Calculated properties

We ran r²SCAN on Fe2W(10-10) surface (space group #194) (terminated by half a layer of Fe over 2 Fe and W2Fe) and found that its outer atoms move out from slab middle (Fe) is -0.15 Å.
We ran r2SCAN+rVV10 on the (001) surface of Ge2SeS (space group P21/m) (ending in Ge over S) and found that its outer atoms move out from slab middle (Ge) is -0.05 Å.
We ran r²SCAN on BiLa3O7(001) surface (space group #63) (terminated by half a layer of LaBi over 2 O) and found that its outer atoms move out from slab middle (La) is -0.39 Å and its outer atoms move out from slab middle (Bi) is 0.12 Å.
When ZnSr2Ge2O7 melilite(100) surface (terminated by half a layer of ZnO over O) is calculated with r²SCAN, the outer atoms move out from slab middle (O) is -0.65 Å and the outer atoms move out from slab middle (Zn) is -0.67 Å.
When the (111) surface of Ag2SeO4 (space group Fddd) (ending in Ag over O) is calculated with r²SCAN, the outer atoms move out from slab middle (Ag) is -0.42 Å.
When the (10-11) surface of GaAlO2 (space group R-3m) (ending in half a plane of Ga over O) is calculated with r²SCAN, the outer atoms move out from slab middle (Ga) is 0.33 Å.
We ran r²SCAN on Heusler AlMnNi2(111) surface (terminated by half a layer of Mn over Ni) and found that its outer atoms move out from slab middle (Mn) is -0.06 Å.
We ran r²SCAN on FeSc2Ge2(20-1) surface (space group #12) (terminated by Sc over Ge) and found that its outer atoms move out from slab middle (Sc) is -0.18 Å.
We ran r²SCAN on a (001)-oriented surface of La2O2Te (lanthanum oxytelluride) (space group #139) (terminated by half a layer of Te over La) and found that its outer atoms move out from slab middle (Te) is -0.32 Å.
We ran r2SCAN+rVV10 on BaSb3(001) surface (space group #12) (terminated by Ba over Sb) and found that its outer atoms move out from slab middle (Ba) is -0.26 Å.
We ran r²SCAN on IrY6O12(0001) surface (space group #148) (terminated by 3 O over 3 O and 3 Y) and found that its outer atoms move out from slab middle (O) is -0.13 Å.
We ran r²SCAN on the (01-12) surface of K3HoV2O8 (space group P-3m1) (ending in O over KO) and found that its outer atoms move out from slab middle (O) is -0.04 Å.
We ran r2SCAN+rVV10 on HfSe2S(100) surface (space group #11) (terminated by Se over S) and found that its outer atoms move out from slab middle (Se) is 0.17 Å.
We ran r²SCAN on palmierite-type strontium orthovanadate(0001) surface (terminated by Sr over 3 O) and found that its outer atoms move out from slab middle (Sr) is -0.17 Å.
When CaP4(100) surface (space group #14) (terminated by half a layer of Ca over P) is calculated with r²SCAN, the outer atoms move out from slab middle (Ca) is -1.20 Å.
We ran r²SCAN on AuAgP3(001) surface (space group #12) (terminated by half a layer of Ag over P) and found that its outer atoms move out from slab middle (Ag) is -0.95 Å.
We ran r²SCAN on K2SnN6H12(0001) surface (space group #148) (terminated by K over 3 H) and found that its outer atoms move out from slab middle (K) is -2.07 Å.
We ran r²SCAN on δ-TiU2(0001) surface (terminated by half a layer of Ti over 2 U) and found that its outer atoms move out from slab middle (Ti) is -0.15 Å.
When SnHgS(10-1) surface (space group #11) (terminated by Sn over S) is calculated with r2SCAN+rVV10, the outer atoms move out from slab middle (Sn) is 0.09 Å.
We ran r²SCAN on a (01-11)-oriented surface of Rb2ZrF6 (rubidium hexafluorozirconate) (space group #164) (terminated by 2 F over F) and found that its outer atoms move out from slab middle (F) is -0.08 Å.
We ran r2SCAN+U on the (01-12) surface of Rb2Nb6VCl18 (space group R-3) (ending in Rb over Cl) and found that its outer atoms move out from slab middle (Rb) is -0.27 Å.
We ran r2SCAN+U on SrCo2As2O8(001) surface (space group #2) (terminated by Sr over 2 O) and found that its outer atoms move out from slab middle (Sr) is -0.32 Å.
When half-Heusler BiNiSc(110) surface (terminated by BiNiSc over BiNiSc) is calculated with r²SCAN, the outer atoms move out from slab middle (Sc) is -0.16 Å, the outer atoms move out from slab middle (Ni) is -0.21 Å and the outer atoms move out from slab middle (Bi) is 0.21 Å.
When Cu3SrO4(111) surface (space group #65) (terminated by O over Cu, O and SrCu) is calculated with r²SCAN, the outer atoms move out from slab middle (O) is -0.30 Å.
We ran r²SCAN on ReSr2LiN4(10-1) surface (space group #11) (terminated by Li over Sr) and found that its outer atoms move out from slab middle (Li) is -0.29 Å.
When a (010)-oriented surface of W2C (tungsten semicarbide) (space group #60) (terminated by W2C over W2C) is calculated with r²SCAN, the outer atoms move out from slab middle (C) is 0.12 Å and the outer atoms move out from slab middle (W) is -0.14 Å.
When the (310) surface of MgCd2O3 (space group Cmc21) (ending in O over MgCd2O2) is calculated with r²SCAN, the outer atoms move out from slab middle (O) is -0.01 Å.
When TaTi5C4(100) surface (space group #12) (terminated by Ti2C over TiTaC2) is calculated with r²SCAN, the outer atoms move out from slab middle (Ti) is -0.06 Å and the outer atoms move out from slab middle (C) is 0.05 Å.
We ran r²SCAN on the (001) surface of BaTa2O6 (space group Pmma) (ending in 2 O over Ta2O2) and found that its outer atoms move out from slab middle (O) is 0.18 Å.
When the (01-12) surface of Hf3MoC4 (space group R-3m) (ending in half a plane of C over half a plane of Hf, half a plane of C and HfMo) is calculated with r²SCAN, the outer atoms move out from slab middle (C) is -0.42 Å.
We ran r²SCAN on HfLa2Se5(100) surface (space group #62) (terminated by Se over Se and 2 La) and found that its outer atoms move out from slab middle (Se) is 0.10 Å.
When the (001) surface of In2AsP (space group I-42d) (ending in half a plane of In over AsP) is calculated with r2SCAN+rVV10, the outer atoms move out from slab middle (In) is -1.16 Å.